Task: estimate the PBEsol result for Au2CaSiSe2Te2 in C2, #5.
Answer: energy of formation -0.47 eV per atom

Task: estimate the PET-OMat-S+D3(BJ) (machine-learned potential) result for ZnSiN2 in R-3m, #166 (at a pressure of 8 GPa).
Answer: mean lattice thermal conductivity at 300 K 16.99 W/(m K), lattice thermal conductivity across the c axis at 300 K 20.28 W/(m K), lattice thermal conductivity along the c axis at 300 K 10.41 W/(m K) and mean lattice thermal conductivity at 300 K with a single isotope of each element 17.63 W/(m K)